Calculated properties

Within HSE06, a Cr_{Mg} center in magnesium oxide (charge 0, spin 2, about D4h symmetry, nucleus: Mg with 6 O at 2.05 to 2.11 Å, 4.23 Å from the atom with the most spin, mean of 4 alike) is found to have a quadrupole coupling eQVzz/h of ²⁵Mg of -3.10 MHz, a field-gradient asymmetry η of 0.12, a net spin on the atom (in its Voronoi cell) of 0.003 electrons and a net s spin on the atom (in its PAW sphere) of 0.001 electrons.